* O guest atom in an interstitial hole of the asymmetric 70° (10 -6 -4 1)/(8 -6 -2 -9) grain boundary of A3 (hcp) Ru, site 26 of 137, sorted from most to least stable with an ML potential, 0.99 solute atoms nm⁻²: r2SCAN shortest oxygen-ruthenium distance 1.98 Å, Bader partial charge on the O solute -0.99 e, Voronoi cell volume of the O solute 11.4 Å^3